{"formula": "non-crystalline InGaZnO₄ formed by cooling at 270 kelvin per picosecond", "case": "O atom (bonded to 2 In and 1 Ga; 3.80 Å from the defect) at an O vacancy (charge 0; the missing O was bonded to 1 In and 2 Ga; nearest metals Ga at 1.7 Å, In at 2.0 Å, Ga at 2.1 Å, Ga at 3.0 Å and Zn at 3.3 Å)", "xc": "DFT (r2SCAN)", "remark": "such values missed their lab check; a learned potential made the glass", "¹⁷O quadrupole coupling constant (C_Q) [MHz]": 3.93, "EFG asymmetry parameter η": 0.27}
{"formula": "anatase TiO₂ co-doped with 1 Sc substituting for Ti and 1 interstitial Li per 8 formula units", "case": "most favorable arrangement found, P1 symmetry, no external stress, a ≤ b in the ideal anatase frame", "xc": "r2SCAN+rVV10", "remark": "not checked against measurements; functionals give different space groups", "cell length a [angstrom]": 3.820, "b-axis length [angstrom]": 3.851, "length of lattice vector c [angstrom]": 9.491, "formula unit volume V_fu [Å³]": 34.91, "maximum lattice angle deviation from 90° [deg]": 0.1}
{"formula": "SiMe2Cl2 adsorbed on Si(100)-(2×1), with one Cl on each dimer atom", "case": "adsorbed without dissociation, 0.85/nm²", "xc": "r2SCAN+rVV10", "net Bader charge of the adsorbate [e]": 0.00, "change in vacuum level on adsorption [eV]": 0.52}
{"formula": "reaction Ir(CH2CHCHCH2)Cp(g) → Ir(s) + 9/2 C2H2(g) + H2(g)", "xc": "ωB97M-V with measured sublimation enthalpies", "remark": "this method missed its lab check", "enthalpy of reaction at 298 K [eV]": 8.25}